Calculated properties

Task: estimate the r²SCAN on r²SCAN+rVV10 geometries result for a surface Cu atom (bonded to 9 Cu, and to 2 C of the adsorbate; 0.2 Å above the adsorbate-free surface's top heavy atom) beside the adsorbed product of the step Et* → CH2=CH2* + H* (earlier: Et is adsorbed alone) on bare Cu(111) surface (surface concentration Γ = 1.14 nm⁻²) (remark: the product may have lower forms).
Answer: ground-state q_Bader(Cu) 0.13 e and net Bader charge of the core-ionized copper atom, core-hole charge included 0.60 e

Q: What does r²SCAN on r²SCAN+rVV10 geometries give for a surface Cu atom (bonded to O, and to C, O and Mo of the adsorbate; 0.7 Å below the adsorbate-free surface's top heavy atom) beside intact adsorbed Mo(CO)6 on clean (111)-oriented Cu2O surface (surface concentration Γ = 0.81 nm⁻²) (remark: another termination may be more stable; the surface is metastable, as it has a lower form; partly dissociated, with a bond stretched by over 18%; includes a rearrangement of the slab; a bond of the surface opens)?
A: The ground-state q_Bader(Cu) is 0.45 e and the net Bader charge of the core-ionized copper atom, core-hole charge included is 0.95 e.